{"formula": "near-interface Ga vacancy, SiO₂ on (11̄00) GaN", "case": "6.3 Å into the GaN from interface 1, at a site bonded to 4 N, Fermi level at the VBM of GaN, against α-Ga", "xc": "HISS", "remark": "one site in one model; a hybrid's energy for a metal is a doubtful reference; not checked against measurements", "defect formation energy in charge state 0 [eV]": 8.11, "defect formation energy in charge state -1 [eV]": 9.83, "defect formation energy in charge state -2 [eV]": 12.15, "defect formation energy in charge state -3 [eV]": 14.98}
{"formula": "CH₃CHOH adsorbed on Mo(110) with a precoverage of 2.7 CH₂CHCH₂ nm⁻²", "case": "simulation cell of 1.12 nm² in the surface plane", "xc": "r2SCAN+rVV10//rev-vdW-DF2", "remark": "the same calculation in rev-vdW-DF2 missed its lab check on clean surfaces", "formation energy (gas-phase references: CH₄, H₂O, H₂) [eV]": 1.49, "E_ads − E_ads(clean surface), positive if weaker [eV]": 0.45}
{"formula": "missing Si atom close to the HfO₂/Si(001) heterointerface", "case": "8.5 Å into the Si from interface 2, the lower (001) face of Si against HfO2, at a site bonded to 4 Si, Fermi level at the VBM of Si, against Si", "xc": "HSE06", "remark": "one site in one model; a nearby site is lower; a lower state of another sort isn't counted; not checked against measurements", "defect formation energy in charge state +2 [eV]": 4.09, "defect formation energy in charge state +1 [eV]": 3.86, "defect formation energy in charge state -2 [eV]": 5.83}
{"formula": "CH3CC adsorbed on Si-terminated MnP-type RhSi(011) (axes b < a < c) precovered with 15.2 Si per nm²", "case": "1.58 nm² cell", "xc": "RPBE//rev-vdW-DF2", "remark": "the same calculation in rev-vdW-DF2 missed its lab check on clean surfaces", "formation energy referenced to gas-phase CH₄ and H₂ [eV]": 4.47, "E_ads − E_ads(clean surface), positive if weaker [eV]": -0.01}